Relaxed structures from a DFT study of these cases:
- (1,3-cyclohexadiene)(p-cymene)ruthenium adsorbed on amorphous MoO3 with 4.1 OH per nm² (a model of molybdenum's native oxide)
- the reaction O-H* + Ru(cymene)(chd) → O-Ru(cymene)(chd·H)* (Ru(cymene)(chd) = (1,3-cyclohexadiene)(p-cymene)ruthenium) on amorphous MoO3 with 4.1 OH per nm² (a model of molybdenum's native oxide)
- the reaction Ru(cymene)(chd) → Ru(cymene)* + chd (Ru(cymene)(chd) = (1,3-cyclohexadiene)(p-cymene)ruthenium) on amorphous MoO3 with 4.1 OH per nm² (a model of molybdenum's native oxide)
- the reaction O-H* + Ru(cymene)(chd) → O-Ru(chd)(cymene·H)* (Ru(cymene)(chd) = (1,3-cyclohexadiene)(p-cymene)ruthenium) on amorphous MoO3 with 4.1 OH per nm² (a model of molybdenum's native oxide)
- the reaction Ru(cymene)(chd) → C16H21Ru* + H* (by C-H scission; Ru(cymene)(chd) = (1,3-cyclohexadiene)(p-cymene)ruthenium) on amorphous MoO3 with 4.1 OH per nm² (a model of molybdenum's native oxide)

They can include metastable forms and reference structures, such as a clean host or a free molecule. Learned potentials proposed many of the starting structures, and made any amorphous part.

A slab (C16H28Mo24O75Ru), relaxed in r2SCAN+rVV10 with the first 43 atoms held:
144
Lattice="13 0 0 -6.5 11.2583 0 0 0 35" pbc="T T F"
O -2.15 4.494 6
O -0.95 9.185 7.228
O 8.567 1.091 7.396
Mo -2.117 4.834 7.626
O -1.539 6.527 7.747
O 6.435 5.624 7.984
O 9.152 5.327 8.115
O -0.499 4.086 8.322
O 10.257 3.019 8.43
O 5.812 8.746 8.506
O 2.169 2.164 8.592
O 3.189 4.625 8.637
Mo -1.074 8.255 8.609
O 0.763 7.199 8.722
Mo 8.962 1.84 8.828
O 2.924 8.847 8.979
O 7.749 3.328 9.081
Mo 7.602 5.463 9.164
O -2.623 8.65 9.317
O 4.824 2.537 9.488
Mo 2.947 3.269 9.6
O 0.022 9.267 9.84
O 9.829 0.616 9.915
O -0.38 1.605 9.936
O 7.693 7.056 9.885
Mo 1.635 8.255 9.87
Mo -0.29 3.282 9.985
O -5.095 9.765 10.029
O 7.378 1.193 10.089
Mo 6.277 8.704 10.109
O -2.503 11.09 10.23
Mo 6.331 2.698 10.397
O 1.331 3.843 10.587
O 6.424 4.612 10.554
O -1.199 6.78 10.633
O 5.244 7.024 10.683
O 5.21 9.742 10.908
Mo -3.538 9.984 10.949
O 9.081 5.018 10.977
O -1.529 3.874 11.064
O 2.178 7.141 11.236
O 3.85 4.557 11.278
O 2.118 9.838 11.312
O 3.045 2.043 11.446
Mo 9.034 0.256 11.632
O 9.106 2.439 11.681
Mo 4.898 5.765 11.898
O -2.743 8.572 11.973
O 5.958 2.436 12.051
Mo 9.711 4.03 12.245
Mo -1.509 7.247 12.253
O 7.124 8.28 12.383
O -4.083 10.893 12.356
O 10.337 0.196 12.672
O 0.152 7.82 12.724
O 7.557 0.545 12.854
O 0.844 1.971 12.997
O -2.126 5.763 12.952
Mo 2.761 1.67 13.119
O 3.856 6.653 13.084
O 6.053 5.145 13.162
Mo 1.907 7.075 13.187
O 11.113 3.086 13.521
O 4.525 0.725 13.641
O 8.602 4.368 13.569
O 1.345 5.581 13.728
O 3.293 3.079 13.876
Mo 6.282 1.142 14.011
Mo 7.124 8.373 14.121
Mo -0.509 2.226 14.24
O -1.834 8.075 14.437
O 2.143 8.144 14.515
O 6.596 2.815 14.624
O 5.671 9.197 14.722
Mo 6.985 4.685 14.82
O 7.304 6.727 14.838
O -4.471 9.194 14.772
O 11.975 0.708 14.941
O 2.122 0.773 14.949
H 2.815 9.467 15.025
H -2.246 10.79 14.963
H 3.111 5.036 15.136
O 3.304 10.283 15.35
O 6.595 0.218 15.378
O 0.13 3.206 15.48
O -2.457 10.419 15.849
H -0.669 4.688 15.866
H 8.658 6.829 15.886
O 5.715 4.939 16.039
Mo -2.39 8.408 16.033
O 8.322 4.548 16.143
O -1.362 5.337 16.131
C 2.885 5.082 16.189
Mo 4.859 10.364 16.286
H 2.634 2.927 16.4
O -3.483 6.85 16.372
Mo -4.405 11.021 16.423
H 3.546 7.104 16.48
O 6.883 10.579 16.662
O 10.478 2.919 16.76
C 2.644 3.881 16.909
Mo 10.084 4.589 16.85
C 3.118 6.241 16.979
O -1.084 8.175 17.048
H 10.819 1.413 17.185
O 4.759 9.04 17.312
O 10.956 0.457 17.448
O -3.79 9.287 17.39
Ru 4.513 4.718 17.49
O 2.429 0.846 17.665
H 6.508 2.305 17.773
H 6.296 7.036 17.826
H -4.477 8.713 17.751
H 1.393 7.063 17.906
H 7.173 4.66 18.103
C 2.298 6.521 18.207
C 2.629 4.012 18.323
H 5.218 0.37 18.436
O 9.957 4.961 18.495
C 6.036 2.885 18.56
H 7.848 6.703 18.636
C 6.366 4.252 18.693
C 6.85 7.138 18.761
H 2.62 3.094 18.901
H 0.858 5.044 18.911
C 1.942 5.214 18.943
H 2.859 7.2 18.856
H 6.951 8.207 18.97
C 5.05 0.747 19.445
C 5.254 2.227 19.517
C 5.726 5.039 19.674
H 4.042 0.468 19.752
C 6.123 6.481 19.934
H 2.212 5.283 19.998
H 5.754 0.238 20.11
H 5.201 7.044 20.123
C 4.706 2.992 20.55
C 4.883 4.367 20.584
H 7.922 5.989 21.036
C 7 6.555 21.19
H 4.087 2.513 21.3
H 4.4 4.948 21.363
H 7.268 7.591 21.407
H 6.49 6.145 22.063

A slab (C16H28Mo24O75Ru), relaxed in r2SCAN+rVV10 with the first 43 atoms held:
144
Lattice="13 0 0 -6.5 11.2583 0 0 0 35" pbc="T T F"
O -2.15 4.494 6
O -0.95 9.185 7.228
O 8.567 1.091 7.396
Mo -2.117 4.834 7.626
O -1.539 6.527 7.747
O 6.435 5.624 7.984
O 9.152 5.327 8.115
O -0.499 4.086 8.322
O 10.257 3.019 8.43
O 5.812 8.746 8.506
O 2.169 2.164 8.592
O 3.189 4.625 8.637
Mo -1.074 8.255 8.609
O 0.763 7.199 8.722
Mo 8.962 1.84 8.828
O 2.924 8.847 8.979
O 7.749 3.328 9.081
Mo 7.602 5.463 9.164
O -2.623 8.65 9.317
O 4.824 2.537 9.488
Mo 2.947 3.269 9.6
O 0.022 9.267 9.84
O 9.829 0.616 9.915
O -0.38 1.605 9.936
O 7.693 7.056 9.885
Mo 1.635 8.255 9.87
Mo -0.29 3.282 9.985
O -5.095 9.765 10.029
O 7.378 1.193 10.089
Mo 6.277 8.704 10.109
O -2.503 11.09 10.23
Mo 6.331 2.698 10.397
O 1.331 3.843 10.587
O 6.424 4.612 10.554
O -1.199 6.78 10.633
O 5.244 7.024 10.683
O 5.21 9.742 10.908
Mo -3.538 9.984 10.949
O 9.081 5.018 10.977
O -1.529 3.874 11.064
O 2.178 7.141 11.236
O 3.85 4.557 11.278
O 2.118 9.838 11.312
O 3.015 2.061 11.453
Mo 9.038 0.248 11.626
O 9.112 2.447 11.677
Mo 4.909 5.76 11.888
O -2.707 8.588 11.985
O 5.97 2.442 12.056
Mo 9.686 4.035 12.261
Mo -1.503 7.234 12.257
O -4.093 10.89 12.349
O 7.136 8.304 12.369
O 10.335 0.192 12.68
O 7.568 0.54 12.833
O 0.165 7.74 12.764
O -2.14 5.751 12.942
Mo 2.748 1.689 13.138
O 0.81 1.968 13.061
O 6.127 5.158 13.087
O 3.903 6.671 13.091
Mo 1.963 7.06 13.208
O 11.092 3.09 13.534
O 4.536 0.758 13.587
O 8.603 4.358 13.59
O 1.462 5.578 13.826
O 3.243 3.092 13.921
Mo 6.281 1.173 13.959
Mo 7.15 8.342 14.108
Mo -0.533 2.268 14.281
O -1.848 8.037 14.46
O 2.191 8.186 14.496
O 6.595 2.805 14.648
O 7.353 6.671 14.836
O -4.45 9.143 14.795
O 5.717 9.132 14.765
O 2.138 0.728 14.922
Mo 6.816 4.738 14.876
H 2.901 9.432 14.932
H -2.227 10.759 14.94
O 11.947 0.718 15.022
O 6.534 0.151 15.275
O 3.383 10.216 15.365
O 0.107 3.256 15.507
O 5.41 4.959 15.75
O -2.446 10.406 15.828
H -0.844 4.681 15.894
H 8.625 6.839 15.865
Mo -2.412 8.388 16.046
O -1.564 5.313 16.109
O 8.155 4.564 16.222
H 4.831 7.405 16.239
Mo 4.937 10.499 16.217
O -3.559 6.896 16.424
Mo -4.373 11.039 16.429
O 6.897 10.556 16.666
O 10.385 2.933 16.909
Mo 9.909 4.586 16.922
H 1.016 9.736 16.921
H 7.082 8.006 17.011
O -1.112 8.14 17.075
H 10.809 1.4 17.325
C 4.997 7.643 17.29
H 1.877 11.237 17.292
O -3.727 9.352 17.445
O 10.944 0.438 17.546
O 4.645 9.039 17.529
O 2.426 0.911 17.629
H 3.325 6.208 17.749
H 6.704 6.411 17.665
C 6.443 7.471 17.714
C 1.195 10.486 17.687
H -4.394 8.795 17.86
H 0.237 10.974 17.887
C 4.073 6.853 18.193
O 9.823 5.026 18.552
H 0.654 8.014 18.696
C 1.717 9.874 18.939
C 6.62 8.015 19.129
H 6.736 9.103 19.112
C 1.319 8.583 19.334
H 9.498 0.287 19.436
Ru 3.557 8.591 19.356
C 4.501 6.673 19.527
H 7.531 7.598 19.577
C 2.623 10.592 19.783
C 5.441 7.627 19.999
H 3.993 5.976 20.186
C 1.852 8.015 20.519
H 1.604 6.991 20.775
C 3.097 10.067 20.991
H 5.624 7.646 21.068
C 2.747 8.736 21.367
H 3.79 10.643 21.587
H 3.564 7.085 22.405
C 3.22 8.096 22.654
H 5.195 9.035 22.656
H 1.222 7.38 23.184
C 4.362 8.844 23.333
C 2.034 7.964 23.618
H 4.019 9.804 23.725
H 1.64 8.951 23.87
H 4.735 8.263 24.177
H 2.349 7.478 24.542

A slab (C16H28Mo24O75Ru), relaxed in r2SCAN+rVV10 with the first 43 atoms held:
144
Lattice="13 0 0 -6.5 11.2583 0 0 0 35" pbc="T T F"
O -2.15 4.494 6
O -0.95 9.185 7.228
O 8.567 1.091 7.396
Mo -2.117 4.834 7.626
O -1.539 6.527 7.747
O 6.435 5.624 7.984
O 9.152 5.327 8.115
O -0.499 4.086 8.322
O 10.257 3.019 8.43
O 5.812 8.746 8.506
O 2.169 2.164 8.592
O 3.189 4.625 8.637
Mo -1.074 8.255 8.609
O 0.763 7.199 8.722
Mo 8.962 1.84 8.828
O 2.924 8.847 8.979
O 7.749 3.328 9.081
Mo 7.602 5.463 9.164
O -2.623 8.65 9.317
O 4.824 2.537 9.488
Mo 2.947 3.269 9.6
O 0.022 9.267 9.84
O 9.829 0.616 9.915
O -0.38 1.605 9.936
O 7.693 7.056 9.885
Mo 1.635 8.255 9.87
Mo -0.29 3.282 9.985
O -5.095 9.765 10.029
O 7.378 1.193 10.089
Mo 6.277 8.704 10.109
O -2.503 11.09 10.23
Mo 6.331 2.698 10.397
O 1.331 3.843 10.587
O 6.424 4.612 10.554
O -1.199 6.78 10.633
O 5.244 7.024 10.683
O 5.21 9.742 10.908
Mo -3.538 9.984 10.949
O 9.081 5.018 10.977
O -1.529 3.874 11.064
O 2.178 7.141 11.236
O 3.85 4.557 11.278
O 2.118 9.838 11.312
O 3.024 2.056 11.457
Mo 9.042 0.247 11.628
O 9.126 2.444 11.675
Mo 4.905 5.763 11.896
O -2.706 8.59 11.98
O 5.967 2.433 12.053
Mo 9.687 4.037 12.261
Mo -1.504 7.234 12.257
O 7.166 8.325 12.371
O -4.092 10.892 12.35
O 10.337 0.188 12.685
O 7.571 0.545 12.825
O 0.161 7.746 12.761
O -2.14 5.749 12.942
O 0.811 1.961 13.027
Mo 2.757 1.69 13.134
O 6.097 5.143 13.086
O 3.895 6.683 13.095
Mo 1.966 7.08 13.21
O 11.116 3.088 13.535
O 4.508 0.773 13.615
O 8.596 4.345 13.583
O 3.227 3.112 13.893
O 1.462 5.61 13.851
Mo 6.281 1.161 13.964
Mo 7.149 8.354 14.11
Mo -0.514 2.256 14.269
O -1.864 8.048 14.453
O 2.19 8.227 14.481
O 6.595 2.761 14.664
O 7.333 6.684 14.808
O 5.699 9.114 14.76
O -4.459 9.162 14.816
O 2.104 0.75 14.935
Mo 6.82 4.741 14.899
H 2.882 9.458 14.945
H -2.244 10.78 14.944
O 11.952 0.732 15.035
O 6.533 0.108 15.254
O 3.367 10.234 15.399
O 0.137 3.261 15.472
O 5.442 4.922 15.821
O -2.46 10.424 15.831
H -0.827 4.692 15.858
H 8.633 6.837 15.887
Mo -2.419 8.4 16.044
O -1.554 5.307 16.088
O 8.204 4.544 16.231
H 4.834 7.401 16.242
Mo 4.929 10.498 16.238
O -3.552 6.907 16.439
Mo -4.383 11.046 16.432
O 6.898 10.544 16.688
O 10.391 2.889 16.866
Mo 9.938 4.552 16.916
H 1.017 9.767 16.932
H 7.085 7.995 17.022
O -1.11 8.16 17.063
H 8.378 0.007 17.321
H 10.837 1.393 17.337
C 4.997 7.635 17.294
O 4.646 9.031 17.54
O -3.722 9.368 17.455
O 10.976 0.435 17.583
O 2.416 0.917 17.635
H 3.32 6.204 17.747
H 6.702 6.4 17.669
C 6.443 7.46 17.721
C 1.198 10.508 17.707
H -4.388 8.812 17.872
H 0.239 10.994 17.914
C 4.07 6.846 18.194
O 9.868 4.975 18.555
H 0.648 8.028 18.69
C 1.719 9.881 18.951
C 6.617 7.999 19.138
H 6.737 9.087 19.125
C 1.316 8.589 19.333
Ru 3.555 8.584 19.361
H 9.511 0.282 19.464
C 4.494 6.662 19.528
H 7.526 7.578 19.586
C 2.63 10.586 19.802
C 5.436 7.612 20.004
H 3.983 5.966 20.184
C 1.845 8.007 20.514
H 1.592 6.981 20.76
C 3.099 10.048 21.007
H 5.616 7.629 21.073
C 2.741 8.717 21.37
H 3.794 10.616 21.608
H 3.55 7.054 22.398
C 3.207 8.064 22.653
H 5.185 8.998 22.675
H 1.206 7.346 23.169
C 4.347 8.804 23.345
C 2.016 7.927 23.611
H 4.005 9.762 23.742
H 1.623 8.912 23.868
H 4.714 8.215 24.186
H 2.327 7.433 24.533

A slab (C16H28Mo24O75Ru), relaxed in r2SCAN+rVV10 with the first 43 atoms held:
144
Lattice="13 0 0 -6.5 11.2583 0 0 0 35" pbc="T T F"
O -2.15 4.494 6
O -0.95 9.185 7.228
O 8.567 1.091 7.396
Mo -2.117 4.834 7.626
O -1.539 6.527 7.747
O 6.435 5.624 7.984
O 9.152 5.327 8.115
O -0.499 4.086 8.322
O 10.257 3.019 8.43
O 5.812 8.746 8.506
O 2.169 2.164 8.592
O 3.189 4.625 8.637
Mo -1.074 8.255 8.609
O 0.763 7.199 8.722
Mo 8.962 1.84 8.828
O 2.924 8.847 8.979
O 7.749 3.328 9.081
Mo 7.602 5.463 9.164
O -2.623 8.65 9.317
O 4.824 2.537 9.488
Mo 2.947 3.269 9.6
O 0.022 9.267 9.84
O 9.829 0.616 9.915
O -0.38 1.605 9.936
O 7.693 7.056 9.885
Mo 1.635 8.255 9.87
Mo -0.29 3.282 9.985
O -5.095 9.765 10.029
O 7.378 1.193 10.089
Mo 6.277 8.704 10.109
O -2.503 11.09 10.23
Mo 6.331 2.698 10.397
O 1.331 3.843 10.587
O 6.424 4.612 10.554
O -1.199 6.78 10.633
O 5.244 7.024 10.683
O 5.21 9.742 10.908
Mo -3.538 9.984 10.949
O 9.081 5.018 10.977
O -1.529 3.874 11.064
O 2.178 7.141 11.236
O 3.85 4.557 11.278
O 2.118 9.838 11.312
O 3.036 2.054 11.455
Mo 9.041 0.247 11.624
O 9.118 2.446 11.694
Mo 4.906 5.761 11.895
O -2.708 8.59 11.97
O 5.975 2.422 12.053
Mo 9.679 4.043 12.268
Mo -1.504 7.236 12.257
O 7.163 8.285 12.363
O -4.091 10.895 12.351
O 10.343 0.191 12.67
O 7.572 0.523 12.839
O 0.16 7.744 12.766
O -2.143 5.751 12.939
O 0.831 2.013 13.014
Mo 2.77 1.693 13.133
O 6.085 5.126 13.091
O 3.903 6.693 13.094
Mo 1.976 7.099 13.216
O 11.121 3.127 13.535
O 4.521 0.755 13.627
O 8.584 4.367 13.587
O 3.268 3.108 13.888
O 1.479 5.637 13.884
Mo 6.294 1.126 13.991
Mo 7.104 8.354 14.097
Mo -0.491 2.315 14.258
O -1.904 8.043 14.425
O 2.196 8.265 14.467
O 6.618 2.731 14.669
O 5.656 9.178 14.682
O 7.222 6.699 14.847
O -4.488 9.135 14.799
O 2.09 0.764 14.914
Mo 6.803 4.722 14.905
H 2.846 9.588 14.925
H -2.286 10.79 14.917
O 11.963 0.794 15.009
O 6.551 0.079 15.291
O 3.304 10.394 15.328
O 0.15 3.319 15.469
O 5.421 4.854 15.83
O -2.502 10.426 15.803
H -0.847 4.718 15.865
H 8.533 6.836 15.902
Mo -2.508 8.4 15.998
O -1.573 5.331 16.105
H 5.002 7.359 16.136
O 8.192 4.53 16.234
Mo 4.908 10.533 16.161
O -3.626 6.906 16.412
Mo -4.409 11.068 16.422
O 6.884 10.537 16.633
O 10.399 2.911 16.912
Mo 9.922 4.567 16.93
H 0.996 9.468 16.919
H 8.52 0.523 17.025
O -1.234 8.133 17.047
C 4.995 7.625 17.192
H 7.082 8.076 17.222
O 4.537 9.008 17.331
H 10.924 1.388 17.367
O -3.758 9.397 17.446
H 3.373 6.093 17.453
O 11.074 0.425 17.57
O 2.356 0.946 17.625
H 6.664 6.509 17.916
C 6.358 7.556 17.852
H -4.415 8.869 17.911
C 3.979 6.826 17.971
H 0.674 7.27 18.031
C 1.245 9.349 17.966
C 8.227 0.561 18.072
H 7.195 0.929 18.093
H 8.86 1.264 18.609
O 9.844 5.017 18.563
C 1.057 8.105 18.602
C 1.724 10.468 18.701
Ru 3.148 8.578 18.874
C 6.258 8.204 19.235
H 6.343 9.291 19.154
C 4.171 6.772 19.373
H -0.99 6.594 19.747
C 4.959 7.817 19.922
H 7.09 7.865 19.864
H 1.352 5.816 19.962
H 3.603 6.081 19.983
C 1.359 7.93 19.98
C 2.151 10.278 20.029
C 1.011 6.613 20.634
H 2.591 11.103 20.573
C -0.518 6.51 20.726
C 1.992 9.008 20.653
H 4.948 7.934 21.002
H -0.806 5.547 21.152
H -0.914 7.301 21.366
H 2.337 8.874 21.67
C 1.647 6.408 22.003
H 2.733 6.521 21.984
H 1.421 5.406 22.369
H 1.247 7.119 22.73
